1. polar orthorhombic (Pca21) Hf0.5Zr0.5O2 with Sc on 6.25% of the cation sites and compensating vacancies on 1.56% of the O sites, (111) film at -1% biaxial strain, one quasi-random Hf15Zr15Sc2O63 cell: r2SCAN+rVV10 Bader charge of Sc (average) 2.11 e, Bader charge of Hf (average) 2.72 e, Bader charge of Zr (average) 2.69 e, Bader charge of O (average) -1.35 e
2. polar orthorhombic (Pca21) HfO2 with Sc on 12.5% of the cation sites and Nb on 12.5% of the cation sites, stress-free, one quasi-random Hf24Sc4Nb4O64 cell: r2SCAN+rVV10 Bader charge of Sc (average) 2.13 e, Bader charge of Hf (average) 2.73 e, Bader charge of Nb (average) 2.88 e, Bader charge of O (average) -1.34 e
3. polar orthorhombic (Pca21) Hf0.5Zr0.5O2 with Sc on 12.5% of the cation sites and compensating vacancies on 3.12% of the O sites, (111) film at 0% biaxial strain, one quasi-random Hf14Zr14Sc4O62 cell: r2SCAN+rVV10 Bader charge of Sc (average) 2.12 e, Bader charge of Hf (average) 2.72 e, Bader charge of Zr (average) 2.68 e, Bader charge of O (average) -1.36 e
4. P21/c monoclinic HfO2 with cation-site Sc (3.12%) and anion-site H (1.56%), stress-free, one quasi-random Hf31ScO63H cell: r2SCAN+rVV10 Bader charge of Sc (average) 2.11 e, Bader charge of Hf (average) 2.72 e, Bader charge of O (average) -1.36 e, Bader charge of H (average) -0.63 e
5. monoclinic (P21/c) HfO2 with Sc on 6.25% of the cation sites and compensating vacancies on 1.56% of the O sites, clamped to the polar phase's (001) plane at 0% biaxial strain, in its own lowest orientation, one quasi-random Hf30Sc2O63 cell: r2SCAN+rVV10 Bader charge of Sc (average) 2.11 e, Bader charge of Hf (average) 2.72 e, Bader charge of O (average) -1.36 e
6. Sc/V co-doped tetragonal ZrO2 (P42/nmc) with 3.12% Sc and 3.12% V on the cation sites, stress-free, one quasi-random Zr30ScVO64 cell: r2SCAN+rVV10 Bader charge of Sc (average) 2.14 e, Bader charge of Zr (average) 2.70 e, Bader charge of V (average) 2.32 e, Bader charge of O (average) -1.33 e
7. rock salt ZnO with Sc on 4.17% of the cation sites and compensating vacancies on 2.08% of the cation sites, stress-free, one quasi-random Zn45Sc2O48 cell: r2SCAN+rVV10 Bader charge of Sc (average) 2.08 e, Bader charge of Zn (average) 1.33 e, Bader charge of O (average) -1.34 e
8. (Sc,Ta)-codoped HfO2 in the non-polar Pbcn phase, with Sc on 12.5% and Ta on 12.5% of cation sites, stress-free, one quasi-random Hf24Sc4Ta4O64 cell: r2SCAN+rVV10 Bader charge of Sc (average) 2.14 e, Bader charge of Hf (average) 2.74 e, Bader charge of Ta (average) 3.05 e, Bader charge of O (average) -1.35 e
9. h-BN-like bulk GaN (layers kept flat) with 50 cat.% Sc filling consecutive basal planes one at a time, stress-free, Ga24Sc24N48 cell: r2SCAN+rVV10 Bader charge of Sc (average) 1.89 e, Bader charge of Ga (average) 1.65 e, Bader charge of N (average) -1.77 e
10. antipolar orthorhombic (Pbca) Hf0.5Zr0.5O2 with Sc on 12.5% of the cation sites and compensating vacancies on 3.12% of the O sites, stress-free, one quasi-random Hf14Zr14Sc4O62 cell: r2SCAN+rVV10 Bader charge of Sc (average) 2.12 e, Bader charge of Hf (average) 2.72 e, Bader charge of Zr (average) 2.68 e, Bader charge of O (average) -1.36 e
11. tetragonal (P42/nmc) ZrO2 with Sc on 12.5% of the cation sites and Ta on 12.5% of the cation sites, stress-free, one quasi-random Zr24Sc4Ta4O64 cell: r2SCAN+rVV10 Bader charge of Sc (average) 2.14 e, Bader charge of Zr (average) 2.70 e, Bader charge of Ta (average) 3.01 e, Bader charge of O (average) -1.33 e
12. polar orthorhombic (Pca21) ZrO2 with Sc on 6.25% of the cation sites and F on 3.12% of the anion sites, stress-free, one quasi-random Zr30Sc2O62F2 cell: r2SCAN+rVV10 Bader charge of Sc (average) 2.14 e, Bader charge of Zr (average) 2.69 e, Bader charge of O (average) -1.34 e, Bader charge of F (average) -0.82 e
13. antipolar Pbca HfO2 with a cation-site Sc fraction of 6.25% and O-site vacancy fractions of 1.56% compensating plus 1.56% uncompensated, stress-free, one quasi-random Hf30Sc2O62 cell: r2SCAN+rVV10 Bader charge of Sc (average) 2.08 e, Bader charge of Hf (average) 2.69 e, Bader charge of O (average) -1.37 e
14. polar orthorhombic (Pca21) ZrO2 with Sc on 6.25% of the cation sites and compensating vacancies on 1.56% of the O sites, clamped to the polar phase's (001) plane at +2% biaxial strain, in its own lowest orientation, one quasi-random Zr30Sc2O63 cell: r2SCAN+rVV10 Bader charge of Sc (average) 2.12 e, Bader charge of Zr (average) 2.69 e, Bader charge of O (average) -1.35 e
15. Sc/Ta co-substituted Pca2₁ Hf0.5Zr0.5O2 (Sc on 12.5% of cation sites, Ta on 12.5% of cation sites), stress-free, one quasi-random Hf12Zr12Sc4Ta4O64 cell: r2SCAN+rVV10 Bader charge of Sc (average) 2.13 e, Bader charge of Hf (average) 2.73 e, Bader charge of Zr (average) 2.69 e, Bader charge of Ta (average) 3.04 e, Bader charge of O (average) -1.34 e
16. scandium and vanadium co-doped ZrO2, monoclinic P21/c polymorph, 9.38% and 9.38% of cation sites respectively, stress-free, one quasi-random Zr26Sc3V3O64 cell: r2SCAN+rVV10 Bader charge of Sc (average) 2.12 e, Bader charge of Zr (average) 2.68 e, Bader charge of V (average) 2.36 e, Bader charge of O (average) -1.30 e